Calculated properties

* RbPS3 (Immm), neutral phosphorus monovacancy, 40-site supercell: hybrid DFT (HSE06) calculated widest band gap in the vicinity of the Fermi level 1.554 eV, calculated gap between the highest occupied and lowest unoccupied levels 1.219 eV, total magnetization of the cell 1 μB, maximum site-projected spin moment 0.271 μB
* InSnBi (P3m1), (11-20) surface, 5.1 Å film: r²SCAN+SOC work function 3.85 eV
* Mg4Ag5Zn, (110) film, about 9 Å thick, with Al for the outermost Mg: hybrid DFT (HSE06) calculated Eg 0.00 eV
* LiAlTe2 (I-42d), (110) surface, 20.2 Å film: DFT (LDA) EA 3.75 eV
* Y2SSe2 (Cmcm), neutral yttrium monovacancy (6-fold site), 30-site supercell: DFT (r2SCAN) (remark: doubtful: the cell, or its vacuum, may be too small for this result) calculated widest band gap in the vicinity of the Fermi level 0.488 eV
* VH4O2ICl (Cm): AM05 (remark: not the ground state) magnetic moment 0.33 μB/atom
* TiCoAl2 (P4/mmm), neutral aluminum monovacancy, 32-atom cell, μi = μi(pure element): DFT (r2SCAN) E_f 3.42 eV
* InAl3P3As (P1), germanium replacing aluminum (site 2 of 3), 1 out of 12: DFT (r2SCAN) a-axis lattice constant 3.987 angstrom, b-axis lattice constant 6.929 angstrom, unit-cell parameter c 6.881 angstrom, mean dopant–neighbour distance over the 4 closest atoms 2.474 angstrom, volumetric strain based on volume per atom 0.486 %
* Rb2NaHgF6 (I4/m), cesium replacing rubidium, 1 out of 6: DFT-PBEsol D(E) averaged from about 0.4 eV below to about 0.4 eV above EF 0.506 states/eV per atom
* GaPbIO6 (11-20) (P312), film 7.8 angstroms in thickness: DFT-PBEsol EA 5.48 eV
* cesium tetrafluoroarsenate(III) (C2): HSE06+BSE ground-state direct-exciton binding energy 2.175 eV, EX (lowest bright state) 4.089 eV, strong-absorption onset (α = 10 μm⁻¹) 3.973 eV, power reflection coefficient at 589 nm 5.542 %, refractive index at 589 nm 1.616
* manganese aluminum (100) (Pmma), film 8.5 angstroms in thickness: hybrid DFT (HSE06) D(E) averaged from about 0.2 eV below to about 0.2 eV above EF 0.389 states/eV per atom, spin polarization near EF -12.25 %, maximum site-projected spin moment 3.885 μB